Calculated properties

formula, case, functional, remark, result
"short-circuited asymmetric capacitor of tetragonal PbTiO3 (001) (P4mm) on SrRuO3(001) with SrO termination, topped by Pd(001)", "17 cation planes thick, ending in TiO2, cubic perovskite SrRuO3 and fcc Pd strained to fit the film, abrupt single-domain model", LDA on r2SCAN+rVV10 geometries, "not checked against measurements; sensitive to spin; a band edge is near the Fermi level in r2SCAN+rVV10, so carriers may spill into the film; carriers spilled into the film in r2SCAN+rVV10, so barriers and fields reflect a pinned band edge, not the interface", "ΔΦ_Bn (mean of top and bottom interfaces, up minus down polarization) 0.29 eV"
F-43m GaP host with silicon incorporated at 3.12% of the gallium lattice positions (7.7×10²⁰ cm⁻³), "periodic charge-neutral doping, pristine r2SCAN lattice constants, SOC not included", TASK on r2SCAN geometries, not checked against measurements, "E_F − E_C (rigid-band approximation, undoped host at the same electron concentration) 0.220 eV; electronic density of states at E_F from the undoped band structure, rigidly filled with the same number of conduction electrons 6.2e+21 per eV per cm³"
amorphous InGaO_x (In/Ga = 1/1), "In atom (bonded to 5 O; 3.96 Å from the defect) at interstitial H (charge -1; as H on metal; nearest metals In at 1.8 Å, Ga at 2.9 Å, Ga at 3.0 Å, Ga at 3.2 Å and Ga at 3.3 Å)", LAK on r2SCAN geometries, "such values missed their lab check, which had only other elements; a learned potential made the glass; usually not the lowest form at this charge", ¹¹⁵In NQCC (C_Q) 301 MHz
MoO2F2 on O/Mo(110) at an O precoverage of 10.7 atoms/nm², surface cell area 1.12 nm², RPBE//rev-vdW-DF2, "the same calculation in rev-vdW-DF2 missed its lab check on clean surfaces; the layer rearranges into a higher form than its reference, and a lower one may exist; the layer has a lower arrangement that the search missed", "surface binding energy of the adsorbate, E_b (negative if bound) -0.78 eV"